Simulation summary

crystal	symmetry	system	method	remark	result
W(110) whose terrace holds 0.9 Cl atoms per nm²	-	etch step *WCl2 + *Cl → WCl3(g) (the W is an adatom, and takes Cl from the terrace), lateral cell area of 1.13 nm²	rev-vdW-DF2//r2SCAN+rVV10	not checked against measurements; its electronic state is in doubt	ΔE_rxn before desorption of the products 0.91 eV
Ga vacancy holding 2 added H near the Al2O3-on-GaN(0001) interface	-	interface 1 (Al2O3 on Ga-polar GaN(0001)), 0.8 Å into the GaN	HISS	one site in one model; a metastable level in HSE06; includes a wider rearrangement of the stack; the same calculation in HSE06 missed its lab check	+3/+2 CTL relative to the GaN VBM 1.54 eV
SiH3(NEt2) adsorbed on Si(111), with one H on each top Si atom	-	adsorbed without dissociation, 0.87/nm²	r2SCAN+rVV10	-	surface preparation energy (distortion to the adsorption geometry) 0.00 eV; E_def(adsorbate) 0.02 eV; ΔE_int of the deformed adsorbate and slab -0.37 eV; ΔEc,nl on adsorption (nonlocal dispersion term) -0.30 eV
α-quartz SiO2(0001) with a geminal silanol density of 9.7 nm⁻²	-	F atom (bonded to Ti; accepting an H bond from O; one of 4 alike) of intact adsorbed TiF4, at a coverage of 0.70/nm²	r2SCAN ΔSCF on r2SCAN+rVV10 geometries	its lab check passed, but had no case like this	EB(F 1s) (adsorbate-free surface E_vac = 0, calibrated to one experimental line) 690.27 eV
reaction Ru(CH2CHCHCH2)(PhEt)* + O* → Ru(PhEt)* + CH2CHCHCH2O* on Ru(10-11)	-	PhEt: ethylbenzene	rev-vdW-DF2	the barrier may be far too high, as the path may not begin at the reactant's lowest pose; an earlier saddle may be higher	Ru-C bond length in the transition state (breaking bond) 2.75 Å; carbon-oxygen distance in the activated complex (bond being formed) 2.01 Å; magnitude of the TS imaginary frequency with the slab atoms held fixed 387 cm^-1; net Bader charge of the adsorbate at the transition state -1.14 e; zero-point vibrational energy correction to the forward reaction barrier 0.03 eV
hydroxylated α-Al2O3(0001), with 15.3 bridging OH per nm²	-	band of the symmetric Si-C stretch of CH3 bonded to Si (one mode per cell) at the reacting site after the step O-H* + SiMe3Cl → O-SiMe3* + HCl, 1.4 nm² cell	HSE06-D3(BJ)	the product may have lower forms	mean bond distance of the stretching bonds 1.881 Å
substitutional Bi at the Σ9 (221)[1-10] symmetric tilt grain boundary of fcc Al	-	one Bi atom per 0.48 nm² of GB area, tension normal to the GB at 0 K, lateral lattice parameters fixed, 80-site bicrystal, minimum width 5.6 Å, GB spacing 14 Å	PBEsol	not checked against measurements; the boundary with Bi gave way in part first, so it may depend much on the loading steps; the clean boundary gave way in part first, so it may depend much on the loading steps	relative change in theoretical tensile strength from the clean GB -10.6 %
reaction HCOOH* → HCO* + OH* on Ir(111) precovered with 2.5 Me-amd per nm²	-	1.61 nm² cell, Me-amd: N,N'-dimethylacetamidinate	harmonic transition-state theory on optB88-vdW//rev-vdW-DF2	the same calculation in rev-vdW-DF2 missed its lab check on clean surfaces' barriers; any barrier to entering the layer is left out	log10 of the reactive sticking probability at 300 °C, assuming no blocking by the layer -0.8
rutile TiO2	P42/mnm	Cr on Ti's site, charge 0, spin 1, about C2 symmetry, nucleus: Ti with 6 O at 1.90 to 2.01 Å, 2.93 Å from the atom with the most spin, mean of 2 alike	DD-PBE0 on HSE06 geometries	not checked against measurements	CQ(⁴⁷Ti) -19.9 MHz
Si–N bond cleavage by F⁻ in the silicon nitride cluster model SiF3-N(SiH3)2 in aqueous solution	-	1 M etchant, 6 more waters treated explicitly, associative channel	B3LYP-D4/C-PCM	this method missed its lab check; ωB97M-V's Si-N barriers are far below those from measured etch rates	free-energy increase ΔG at 25 °C between the two states identified by ωB97M-V as setting the barrier 45.5 kJ mol⁻¹
As2GaIn	-	Ga primary knock-on atom (PKA), CuAu-ordered zinc-blende lattice, recoiling atom coordinated by 4 As, 144-atom supercell at 0 K, launched along [0.32 -1 -0.62] (23° from the nearest bonded neighbour), 1.0 Å impact parameter on the As atom 2.3 Å ahead, one trajectory, recoil energy 24.8 eV	r²SCAN	not checked against measurements	E_stored (relaxed defect configuration) 5.78 eV
amorphous SiO2 on amorphous InGaZnO4 (model 2)	-	In atom (bonded to 5 O at 2.08 to 2.17 Å; 5.2 Å from the defect's centre; 1.2 Å into the amorphous InGaZnO4 from the interface) at an O vacancy with added H (charge +3; 2.4 Å into the amorphous InGaZnO4 from the interface) in a stack	HSE06	one small model of the interface; includes a wider rearrangement of the stack; an unsure alignment; atoms move off their sites; the passivant doesn't stay bonded at the defect	ground-state intrinsic atomic orbital charge q_IAO of In 1.27 e
Al(C2H5)3 adsorbed on Al-terminated γ-TiAl(110) precovered with 17.5 F per nm²	-	1.37 nm² cell	RPBE//rev-vdW-DF2	the same calculation in rev-vdW-DF2 missed its lab check on clean surfaces; the surface itself rearranges; an adsorbed state may be short-lived; it may split as it lands; the layer has a lower arrangement that the search missed; the search may have missed a lower arrangement of the layer; may include a further rebuilding of the surface; it binds differently on the clean surface	coverage-induced change in adsorption energy from the clean surface (positive if weaker) -0.23 eV
cleavage of the Al–As bond by HCl in water for the Al(OH)2(H2O)-AsH2 cluster model of AlAs	-	1 M pre-complexed etchant, +3 explicit H2O, direct reaction, no adduct formed	ωB97M-V/SMD//B3LYP-D4	this method missed its lab check; the metal has fewer neighbors than in many solids, so may react far more easily than its film; the metal may hold too few waters; ωB97M-V's barriers on metals are below measured ones	overall free-energy barrier ΔG‡ (25 °C, largest climb from the reactants or any earlier minimum, even an off-pathway one) 50.7 kJ mol⁻¹; base-10 logarithm of the per-bond Eyring rate in s⁻¹ at 25 °C and a pre-associated etchant concentration of 1 mol L⁻¹ 3.9
divanadium nitride	P-31m, No. 162	Pd in solid solution, chemical potentials bounded by the elemental phases or spontaneous vacancy formation, competing compounds not considered	optB86b-vdW on r2SCAN geometries	not checked against measurements	Q_int (equilibrium, V-rich, from the most stable site) 3.76 eV; Q_int (equilibrium, N-rich, from the most stable site) 5.41 eV
non-crystalline In-Ga oxide of metal composition In:Ga = 3:1	-	O atom (bonded to 2 In and 1 Ga; 2.88 Å from the defect) at an O vacancy (charge +2; the missing O was bonded to 4 In; nearest metals In at 2.5 Å, In at 2.6 Å, In at 2.7 Å, In at 2.8 Å and Ga at 2.9 Å)	r²SCAN	not checked against measurements; a learned potential made the glass; without the cell's charged background, about 0.2 eV higher per unit of positive charge; with the core hole its sign may differ	initial-state chemical shift of the O 1s binding energy from its mean in the defect-free film 0.31 eV; ΔEB(O 1s, initial state) with respect to the same site in the defect-free cell 0.04 eV
β-Si3N4(0001) with 6.0 NH2 and 6.0 NH per nm²	-	band of the antisymmetric N-C stretch of CH3 bonded to N (mixed with the rock of CH3 bonded to N; 2 modes per cell) at the reacting site after the step N-H* + HfCp(NMe2)3 → N-Hf(C5H5)(NMe2)2* + HNMe2, 1.5 nm² cell	r2SCAN+rVV10	not checked against measurements; the product may have lower forms	absolute IR intensity A per cell (E-field perpendicular to the surface) 23 km/mol
Cu substituting for Al at the Σ5 (310)[001] symmetric tilt grain boundary in θ-CuAl2	-	1.1 solute atoms per nm²	PBEsol + Landauer transport	the same calculation in r2SCAN missed its lab check on pure metals' clean boundaries; may include another fault beside the boundary; may not be converged	change in specific resistance relative to the clean grain boundary 0.031 fΩ m²; Sharvin-corrected specific resistance 0.478 fΩ m²; average probability of electron reflection 31.4 %; G/A (Landauer) 0.6561 ×10¹⁵ S/m²
Co substituting for Al at the Σ5 (210)[001] symmetric tilt grain boundary in CsCl-type NiAl	-	one solute atom per 0.73 nm²	PBEsol	not checked against measurements	solute segregation energy to the energetically preferred site from a substitutional site in bulk NiAl (negative if bound) -0.35 eV
ZB gallium arsenide	-	As–Te defect pair (As_Ga–Te_As), charge 0, spin 1/2, about C3v symmetry, nucleus: As with 3 Ga at 2.44 to 2.45 Å and 1 As at 2.51 Å, 2.51 Å from the atom with the most spin, mean of 3 alike	DD-PBE0 on HSE06 geometries	-	quadrupole coupling constant e²qQ/h of ⁷⁵As 55.3 MHz; Voronoi spin population of the atom 0.095 electrons
polar Pca2₁ ZrO2 with cation-site fractions of 6.25% Zn and 6.25% W	-	fully relaxed, one Zr28Zn2W2O64 SQS, lowest unconstrained polarization switching pathway found for 32 f.u.	HSE06 on r2SCAN+rVV10 geometries	not checked against measurements	polarization switching barrier 7.2 meV per formula unit
Hf0.5Zr0.5O2 in the polar orthorhombic Pca2_1 structure doped with Si at 6.25% of cation sites and containing uncompensated O vacancies at 1.56% of O sites	-	σ = 0, Hf15Zr15Si2O63 SQS (one configuration), homogeneous P reversal through Pbcm, O anions traversing the metal planes	LDA	not checked against measurements	polarization switching barrier 182.2 meV per formula unit; ΔE between final and initial polarization states, E_final − E_initial, with dopants kept on their original sites 9.8 meV per formula unit; spontaneous polarisation along c, taken as half the switched charge 82.9 μC/cm²
bare Co(0001) slab	-	surface Co atom (bonded to 9 Co, and to Cl of the adsorbate; level with the adsorbate-free surface's top heavy atom; one of 8 alike) beside reacted WCl6 (split into Cl4W (on Co) and 2 × Cl (on Co)), at a coverage of 1.19/nm²	r2SCAN ΔSCF on r2SCAN+rVV10 geometries	its lab check passed, but had no case like this; other products may be lower; about the mean of a spin-split line	Co 2p3/2 relative binding energy (substrate line set to zero) -0.19 eV; initial-state contribution to the Co 2p3/2 core-level shift relative to the substrate peak -0.13 eV; final-state term of ΔEB(Co 2p3/2) relative to the substrate peak -0.06 eV
magnesium oxide	Fm-3m, No. 225	Ga–H defect pair (Ga_Mg–H_i), charge -1, spin 1/2, about C3v symmetry, nucleus: Ga with 1 H at 1.61 Å, part of the defect and with the most spin	DD-PBE0 on HSE06 geometries	this charge is never the stable one	e²qQ/h for ⁶⁹Ga -52.0 MHz; Voronoi spin population of the atom 0.422 electrons
non-crystalline In-Zn oxide of metal composition In:Zn = 5:1	-	Zn atom (neighbours O at 1.99, 2.00 and 2.06 Å; H at 1.62 Å; nearest metal In at 3.13 Å; 1.62 Å from the defect) at an O vacancy holding one H (charge +1; as H on metal; the missing O was bonded to 2 In and 1 Zn; nearest metals Zn at 1.9 Å, In at 2.2 Å, In at 2.6 Å, Zn at 2.7 Å and In at 3.3 Å)	LAK on r2SCAN geometries	such values missed their lab check; a learned potential made the glass; includes a lasting rearrangement of the glass	⁶⁷Zn quadrupolar coupling constant C_Q -13.2 MHz; η (EFG) 0.72
gaseous Mg(OMe)2	-	name: dimethoxomagnesium	G0W0@ωB97X-D3(BJ)//ωB97X-D3(BJ)	-	negative of the energy of occupied level 1 relative to vacuum, counted from the highest, degenerate levels grouped 10.0 eV
Au substituting for W in amorphous Ru46W28N26	-	site average	RPBE on r2SCAN geometries	not checked against measurements; a learned potential made the glass; only 2 sites gave a value; sites were chosen for an easy hop of the host's atom	migration barrier into a neighboring W vacancy 1.18 eV
non-crystalline Ga-Zn oxide of metal composition Ga:Zn = 5:1	-	Ga atom (bonded to 4 O; 2.70 Å from the defect) at interstitial H (charge -1; as H on metal; nearest metals Zn at 1.6 Å, Ga at 1.8 Å, Ga at 2.7 Å, Ga at 2.8 Å and Ga at 2.8 Å)	HSE06 on r2SCAN geometries	such values missed their lab check; a learned potential made the glass; usually not the lowest form at this charge	⁷¹Ga NMR quadrupolar coupling parameter C_Q 8.6 MHz
H abstraction from the hfac ligand, Rh(hfac)(CO)2* → Rh(CF3C(O)CC(CF3)O)(CO)2* + H*, on CH3-covered Rh(111) (2.5 nm⁻²)	-	1.57 nm² cell, hfac: hexafluoroacetylacetonate	harmonic transition-state theory on r2SCAN+rVV10//rev-vdW-DF2	the same calculation in rev-vdW-DF2 missed its lab check on clean surfaces' barriers; the search may have missed a lower arrangement of the layer; the slab's lower magnetic state isn't used; may be too fast, as any rise to the separated fragments isn't counted	log10(kf/s⁻¹) at 200 °C -3.2; log10(kf/s⁻¹) at 300 °C -0.2; log10(kf/s⁻¹) at 400 °C 1.9; log10 of the reactive sticking probability at 300 °C, assuming no blocking by the layer 0.0
SiH4* → SiH3* + H* step on Ni-terminated δ-Ni2Si(100), indexed with b < a < c, at an Si precoverage of 13.4 nm⁻²	-	simulation cell of 1.05 nm² in the surface plane	RPBE//rev-vdW-DF2	not checked against measurements; the surface itself rearranges	ΔE of reaction with adsorbates at infinite separation -1.34 eV
amorphous indium gallium zinc oxide with an atomic ratio of In:Ga:Zn = 2:3:1	-	Ga atom (bonded to 4 O; to 5 O without the defect; 3.54 Å from the defect) at interstitial H (charge -1; as a hydroxyl; nearest metals Ga at 2.4 Å, Ga at 2.5 Å, In at 2.6 Å, Ga at 2.7 Å and In at 2.9 Å)	LAK on r2SCAN geometries	such values missed their lab check; a learned potential made the glass; it may ionize in a larger cell; metals trap two of the electrons, and in HSE06 such forms are almost never as stable as charge +1; the sign means little, as η is near 1	⁷¹Ga NMR quadrupolar coupling parameter C_Q 17.9 MHz
bare β-Mo2N(001)	-	ordered monolayer of the carboxylic acid C5H10O2 (R-COOH → RCOO* + ½ H2, R = butyl), packing density 5.54 molecules/nm², 1 per supercell	rev-vdW-DF2	not checked against measurements; r2SCAN+rVV10's magnetism here may be an artefact; the uncoated surface has a lower, rebuilt form	energy of reaction per attached molecule starting from the unfunctionalised substrate and the gas (negative if downhill) -2.69 eV; reaction energy per unit area relative to the uncoated surface and gas-phase molecules (negative = favorable) -14.9 eV/nm²